amorphous Na/Zn-doped SiO2 (15 cation % Na and 5 cation % Zn) by r2SCAN+rVV10 (remark: a learned potential made the glass) => harmonic heat capacity (500 K) 0.956 J/(g K), harmonic heat capacity (600 K) 1.01 J/(g K)
amorphous In-Sn-Al-O (cation ratio In:Sn:Al = 66:23:11) by r2SCAN+rVV10 (remark: a learned potential made the glass) => harmonic heat capacity (100 K) 0.164 J/(g K), harmonic heat capacity (150 K) 0.241 J/(g K), harmonic heat capacity (200 K) 0.302 J/(g K), harmonic heat capacity (250 K) 0.347 J/(g K), harmonic heat capacity (300 K) 0.380 J/(g K), harmonic heat capacity (400 K) 0.422 J/(g K)
amorphous Ge35Sb31Se25S9 by r2SCAN+rVV10 (remark: a learned potential made the glass) => harmonic heat capacity (500 K) 0.285 J/(g K), harmonic heat capacity (600 K) 0.287 J/(g K)
amorphous Hf-Al-O (cation ratio Hf:Al = 63:37) by r2SCAN+rVV10 (remark: a learned potential made the glass) => harmonic heat capacity (500 K) 0.405 J/(g K), harmonic heat capacity (600 K) 0.421 J/(g K)
amorphous C:H (22 at.% H, 2.063 g/cm3) by r2SCAN+rVV10 (remark: a learned potential made the glass) => harmonic heat capacity (100 K) 0.155 J/(g K), harmonic heat capacity (150 K) 0.311 J/(g K), harmonic heat capacity (200 K) 0.486 J/(g K), harmonic heat capacity (250 K) 0.667 J/(g K), harmonic heat capacity (300 K) 0.846 J/(g K), harmonic heat capacity (400 K) 1.17 J/(g K)
amorphous silicon-boron-nitrogen-oxygen (30 at.% Si, 42 at.% B, 19 at.% N and 9 at.% O, 2.638 g/cm3) by r2SCAN+rVV10 (remark: a learned potential made the glass) => harmonic heat capacity (500 K) 1.14 J/(g K), harmonic heat capacity (600 K) 1.22 J/(g K)
amorphous (Zr0.83Si0.17)O2 by r2SCAN+rVV10 (remark: a learned potential made the glass) => harmonic heat capacity (500 K) 0.582 J/(g K), harmonic heat capacity (600 K) 0.604 J/(g K)
amorphous Hf43Ta30Lu27 oxide by r2SCAN+rVV10 (remark: a learned potential made the glass) => harmonic heat capacity (500 K) 0.319 J/(g K), harmonic heat capacity (600 K) 0.330 J/(g K)
amorphous Si oxynitride with 73% N by r2SCAN+rVV10 (remark: a learned potential made the glass) => harmonic heat capacity (100 K) 0.170 J/(g K), harmonic heat capacity (150 K) 0.320 J/(g K), harmonic heat capacity (200 K) 0.461 J/(g K), harmonic heat capacity (250 K) 0.585 J/(g K), harmonic heat capacity (300 K) 0.691 J/(g K), harmonic heat capacity (400 K) 0.851 J/(g K)
amorphous tungsten-yttrium-zirconium-aluminum (51 at.% W, 20 at.% Y, 17 at.% Zr and 12 at.% Al) by r2SCAN (remark: a learned potential made the glass) => harmonic heat capacity (500 K) 0.188 J/(g K), harmonic heat capacity (600 K) 0.189 J/(g K)
amorphous Al77Zr23 oxide by r2SCAN+rVV10 (remark: a learned potential made the glass) => harmonic heat capacity (100 K) 0.197 J/(g K), harmonic heat capacity (150 K) 0.341 J/(g K), harmonic heat capacity (200 K) 0.467 J/(g K), harmonic heat capacity (250 K) 0.568 J/(g K), harmonic heat capacity (300 K) 0.647 J/(g K), harmonic heat capacity (400 K) 0.754 J/(g K)
amorphous Li20O56.7Ge23.3 by r2SCAN+rVV10 (remark: a learned potential made the glass) => harmonic heat capacity (100 K) 0.254 J/(g K), harmonic heat capacity (150 K) 0.392 J/(g K), harmonic heat capacity (200 K) 0.501 J/(g K), harmonic heat capacity (250 K) 0.586 J/(g K), harmonic heat capacity (300 K) 0.650 J/(g K), harmonic heat capacity (400 K) 0.737 J/(g K)
amorphous Zn62Al38 oxide by r2SCAN+rVV10 (remark: a learned potential made the glass) => harmonic heat capacity (100 K) 0.245 J/(g K), harmonic heat capacity (150 K) 0.359 J/(g K), harmonic heat capacity (200 K) 0.451 J/(g K), harmonic heat capacity (250 K) 0.522 J/(g K), harmonic heat capacity (300 K) 0.575 J/(g K), harmonic heat capacity (400 K) 0.646 J/(g K)
amorphous SiC0.818 (2.680 g/cm3) by r2SCAN+rVV10 (remark: a learned potential made the glass) => harmonic heat capacity (100 K) 0.180 J/(g K), harmonic heat capacity (150 K) 0.357 J/(g K), harmonic heat capacity (200 K) 0.518 J/(g K), harmonic heat capacity (250 K) 0.651 J/(g K), harmonic heat capacity (300 K) 0.757 J/(g K), harmonic heat capacity (400 K) 0.903 J/(g K)
amorphous Hf26.8Ba14.4O40.6N18.2 by r2SCAN+rVV10 (remark: a learned potential made the glass) => harmonic heat capacity (500 K) 0.297 J/(g K), harmonic heat capacity (600 K) 0.305 J/(g K)
amorphous In54Zn34Si6Sn6 oxide by r2SCAN+rVV10 (remark: a learned potential made the glass) => harmonic heat capacity (100 K) 0.186 J/(g K), harmonic heat capacity (150 K) 0.267 J/(g K), harmonic heat capacity (200 K) 0.328 J/(g K), harmonic heat capacity (250 K) 0.372 J/(g K), harmonic heat capacity (300 K) 0.405 J/(g K), harmonic heat capacity (400 K) 0.445 J/(g K)